First-principles data

tetragonal Cd$_{3}$Pt$_{4}$Ga intermetallic (space group #139); PET-OMAD-S (machine-learned potential); lowest zone-centre optic mode frequency (negative when imaginary) 62.61 cm^-1
monoclinic BiPb$_{2}$SbSe$_{5}$ (space group #8); r2SCAN meta-GGA; lowest zone-centre optic mode frequency (negative when imaginary) -75.86 cm^-1